We ran RPBE//r2SCAN+rVV10 on the etch step (*O)3SiF + F(g) → (*O)2SiF2 + *O• (F• breaking the Si-O back bond, from the Si side) on crystalline SiO2 in the α-cristobalite form, (101) face, with 4.9 F atoms/nm² (in-plane supercell area: 1.63 nm2) (remark: not checked against measurements) and found that its pre-reaction adsorption energy, negative for a bound state is -0.20 eV and its energy of reaction, separated reactants to product is -0.90 eV.
When migration of the Cr_{Ir}–V_{Ir} pair in face-centered cubic iridium (path: the lowest for long-range travel) is calculated with PBEsol (remark: a rival form or path lies close; this method missed its lab check), the volume of migration, defined as +∂Em/∂p is 3.0 Å³, the strain derivative of the migration barrier for biaxial strain in the (111) plane (tensile positive), minimum over orientations is -165 meV/%, the rate of change of the diffusion barrier with equibiaxial tensile strain in the (111) plane, highest value over orientations is -87 meV/%, the minimum strain derivative of the migration barrier over orientations, uniaxial stress along [100] (tensile strain positive) is -146 meV/% and the max. dE_m/dε over orientations (uniaxial stress ∥ [100], tensile ε > 0) is 26 meV/%.
When the etch step (*Ge)2(*GeH)GeH + CF2(g) → (*Ge)(*GeH)GeH-CF2-*Ge (CF2 inserting into the Ge-Ge back bond) on dimerized Ge(100)-(2×1) with one terminal Ge-H bond per dimer atom (lateral cell size: 1.28 nm²) is calculated with r2SCAN+rVV10, the Ge-C distance at the transition state (a bond that the reaction forms, shorter of two) is 2.04 Å, the Ge-C distance at the transition state (a bond that the reaction forms, longer of two) is 2.55 Å, the scissile Ge–Ge bond length in the transition-state geometry is 2.73 Å and the ν_imag(TS) (lower bound) is 234 cm^-1.
When an F atom (bonded to Ti of the surface) of reacted WF6 (split into F4W (on Si and Ti), F (on Si and Ti) and F (on Ti)) on TiSi2(001) (Strukturbericht C54, clean surface) (adsorption density 0.64 nm⁻²) is calculated with RPBE ΔSCF on r2SCAN+rVV10 geometries (remark: its lab check passed, but had no case like this; the thin slab distorts; the surface is metastable, as it has a lower form; other products may be lower), the binding energy of the F 1s photoemission line (zero at the Fermi level, calibrated using one measured line) is 683.65 eV.
We ran transition-state theory on ωB97M-V//r2SCAN+rVV10 on the etch step (*Si)2(*SiH)SiH + H2O(g) + H2O(g) → (*Si)(*SiH)SiH(OH) + *SiH + H2O(g) (H2O breaking the Si-Si back bond, with a second H2O as the proton's relay) on Si(100)-(2×1), with one H on each dimer atom (1.18 nm² cell) (remark: r2SCAN+rVV10 missed its lab check on barriers) and found that its log10 k (k in s⁻¹) at 25 °C, starting from the adsorbed state is -19.7, its log10 k (k in s⁻¹) at 250 °C, starting from the adsorbed state is -6.9 and its log10 k (k in s⁻¹) at 600 °C, starting from the adsorbed state is -0.2.
When O_{i} in α-aluminium oxide (R-3c) (charge 0, C2 symmetry, local vibrational mode: the only one, mainly a stretch of O-O) is calculated with RPBE at r2SCAN's lattice (remark: its lab check passed, but had no case like this), the harmonic wavenumber is 968 cm^-1.
When scission of surface-bound COH into surface-bound OH and a carbon adatom on Pt(111) is calculated with r2SCAN+rVV10//rev-vdW-DF2 (remark: not checked against measurements), the reaction energy with each species adsorbed separately is 1.10 eV.
We ran r2SCAN+rVV10 on a free-standing (011) film of 8 cation layers cut from polar orthorhombic (Pca21) HfO2 (polar axis c, in-plane lattice relaxed, with areas as cut, with 1 × (OH⁻ added on the positive face and H⁺ added on the negative face) per 37 Å² cell) (remark: not checked against measurements) and found that its lower principal in-plane strain from the bulk's lattice (positive if tensile) is -2.28 %, its higher principal in-plane strain from the bulk's lattice (positive if tensile) is 0.67 % and its energy gained by relaxing the in-plane lattice is 13.3 meV per cation.